DFT results

r2SCAN meta-GGA gives ZrNbN<sub>2</sub> (P4/mmm) a density of states within about 0.2 eV of the Fermi level of 0.429 states/eV per atom and a mean Fermi velocity of 8.584 10⁵ m/s.
DFT (PBEsol) predicts that Y<sub>2</sub>AsPO<sub>8</sub> (I-4m2) has a lattice constant a of 6.984 Å, a lattice constant c of 6.150 Å, a density of 4.558 g/cm³ and a mean distance to the nearest neighbour of 1.739 Å.